{"compound": "As₃Ga₃N₄Sb₂", "space_group": "P3m1", "method": "r2SCAN+rVV10", "density of states within about 0.4 eV of the Fermi level [states/eV per atom]": 0.326}
{"compound": "Au2CuSn3", "space_group": "R-3c", "method": "DFT (PBEsol)", "remark": "doubtful: the average over energy may be far from the value at the Fermi level itself, and can even change the other way", "density of states within about 0.4 eV of the Fermi level [states/eV per atom]": 0.351}